With GGA-PBEsol, we obtain for Ba2O6PbZr in P4/mmm (-1.2% biaxial strain parallel to (001)) a lowest optical phonon at the zone centre (negative if imaginary) of 73.37 cm⁻¹. Calculations on rock-salt chromium mononitride with DFT-LDA (remark: not the ground state) yield a magnetic moment of 0.6 μB/atom. Calculations on Cs4Cl3Br in Pmmm with GGA-PBE yield a theoretical smallest direct gap of 4.681 eV. With GGA-PBEsol, we obtain for BaO6PbZr2 in Pmm2 (+1.5% biaxial strain parallel to (100)) (remark: doubtful) a hole mass (harmonic mean over directions) of 1.565 m_e. Calculations on SSeW in P-6m2 (+1.5% biaxial strain parallel to (0001)) with PBE+D3(BJ) yield a volume of 19 Å³/atom. With revPBE, we obtain for O6PbSrTi2 in Amm2 a volume of 14 Å³/atom. With HSE06 hybrid DFT, we obtain for Br4CuGa in C2/m (uniaxial strain ∥ [010]: +1%) a theoretical smallest direct gap of 1.801 eV. With SCAN, we obtain for Mg7SSeTe5 in Cm an electron effective mass of 0.22 m_e. Calculations on Hf3Ta2 in P3m1 with GGA-PBEsol yield a density of states within about 0.2 eV of the Fermi level of 1.356 states/eV per atom. Calculations on CaCs2O12V4 in P4/mmm with SevenNet-0 (machine-learned potential) yield a volume of 19 Å³/atom. With GGA-PBEsol, we obtain for rock-salt hafnium mononitride (remark: doubtful) a mean distance to the nearest neighbour of 2.245 Å and a mean distance from the Hf site to its 6 nearest neighbours of 2.245 Å. Calculations on CdMgS2 in R-3m (under an applied pressure of 12 GPa) with r2SCAN+D3(BJ) yield a volume of 17 Å³/atom. With PBE+D3(BJ), we obtain for Ge3N8Si3 in Pm (-2.4% biaxial strain parallel to (100)) an electron effective mass of 0.43 m_e. Calculations on CCrNNb in R3m with optB88-vdW yield a density of states within about 0.2 eV of the Fermi level of 0.383 states/eV per atom, a mean Fermi velocity of 3.517 10⁵ m/s, a spin polarisation near the Fermi level of 1.28 % and a largest spin moment on one atom of 1.956 μB. Calculations on MoS3SeTa in P3m1 (-1% biaxial strain parallel to (0001)) with PBE+D3(BJ) yield a density of states within about 0.2 eV of the Fermi level of 0.437 states/eV per atom, an energy relative to the unstrained cell of 3.234 meV/atom and a mean in-plane stress, positive in tension of -2.635 GPa. With rev-vdW-DF2, we obtain for Ba2ScNbO6 in P4/mmm (+3% uniaxial strain along [110]) a hole mass (harmonic mean over directions) of 1.574 m_e. Calculations on an ultrathin sheet of HfSe3TeTi with PET-OMat-S (machine-learned potential) yield a formation energy of -1.1 eV/atom. Calculations on nickel(II) oxide in R-3m with r2SCAN meta-GGA yield a largest spin moment on one atom of 1.565 μB. In experiments on it, the ordered moment is 2 μB (rhombohedral, for Ni, neutron diffraction). With PET-OMAD-S+D3(BJ) (machine-learned potential), we obtain for Hg3SeTe2 in P3m1 a formation energy of -0.1 eV/atom. With PBE+D3(BJ), we obtain for melonite (nickel ditelluride) (uniaxial strain ∥ [0001]: -1%) a lowest optical phonon at the zone centre (negative if imaginary) of 87.50 cm⁻¹. Calculations on GeNi3PtSi3 in Pm (+1% biaxial strain parallel to (010)) with GGA-PBE yield a volume of 14 Å³/atom. Calculations on HfVN2 in P-6m2 with SevenNet-l3i5 (machine-learned potential) yield a shear modulus (Hill average) of 119.3 GPa, a Young's modulus (Hill average) of 313.0 GPa, an elastic constant C11 of 415.5 GPa, an elastic constant C12 of 181.7 GPa, an elastic constant C13 of 185.7 GPa and an elastic constant C33 of 582.1 GPa. With GGA-PBEsol, we obtain for Ba2O12Ti3Zr2 in R-3 (uniaxial strain ∥ [11-20]: +4.5%) an energy relative to the unstrained cell of 14.50 meV/atom and a uniaxial stress, positive in tension of 8.063 GPa. Calculations on GeNiPbTi in Pmn21 with PET-OMat-S (machine-learned potential) yield a bulk modulus of 65 GPa.